clean Ir(111), P atom (bonded to 3 Cl, and to Ir of the surface) of intact adsorbed PCl3, adsorbed at an areal density of 0.98/nm² by RPBE ΔSCF on r2SCAN+rVV10 geometries (remark: not checked against measurements; at best metastable, as a reacted form is lower) -> core-level P 2p3/2 binding-energy shift (relative to P bonded to 3 Cl in gaseous PCl3, after adding the adsorbate-free surface's work function) -2.05 eV